DFT results

amorphous InGaZnO4 (cooled at 3 K/ps), In atom (neighbours O at 2.09, 2.12, 2.15, 2.17 and 2.21 Å; nearest metal Ga at 3.00 Å; 2.11 Å from the defect) at an O vacancy (charge +1; the missing O was bonded to 1 In, 1 Ga and 2 Zn; nearest metals Ga at 1.6 Å, In at 2.1 Å, Zn at 2.5 Å, Zn at 2.5 Å and Zn at 3.7 Å) / r²SCAN (remark: a learned potential made the glass; this form is never the stable one in HSE06) / site-projected s spin magnetisation (PAW sphere): 0.010 electrons / p spin population ρp inside the atom's PAW sphere: 0.011 electrons / spin-up minus spin-down d occupation in the atom's PAW sphere: 0.009 electrons
In-Ga-Zn oxide (amorphous, 1:3:2 metal atomic ratio), Ga atom (neighbours O at 1.81, 1.83, 1.87 and 1.90 Å; nearest metal Zn at 3.04 Å; 4.14 Å from the defect) at an O vacancy (charge +1; the missing O was bonded to 1 In, 1 Ga and 1 Zn; nearest metals Ga at 1.7 Å, Zn at 2.0 Å, In at 2.5 Å, Ga at 3.1 Å and In at 3.4 Å) / HSE06 on r2SCAN geometries (remark: a learned potential made the glass; this form is never the stable one in HSE06) / site-projected s spin magnetisation (PAW sphere): 0.003 electrons / p spin population ρp inside the atom's PAW sphere: 0.005 electrons / spin-up minus spin-down d occupation in the atom's PAW sphere: 0.002 electrons